{"formula": "SrSnV₂O₈", "sg": "#15", "case": "antisite vanadium on the tin sublattice, in the growth that favours it most", "xc": "r2SCAN with HSE06 band edges", "defect formation energy ΔH_D,q (q = +1, E_F = E_V) [eV]": -2.02, "defect formation energy ΔH_D,q (q = 0, E_F = E_V) [eV]": 0.29, "defect formation energy ΔH_D,q (q = -1, E_F = E_V) [eV]": 3.65, "defect formation energy ΔH_D,q (q = -2, E_F = E_V) [eV]": 8.17}
{"formula": "MgGa2SnAs4", "sg": "I-42m", "case": "Al on Mg's site", "xc": "r2SCAN+rVV10 with HSE06 band edges", "ε(+1/0) − E_v [eV]": 1.16, "E_c − ε(+1/0) [eV]": 0.01}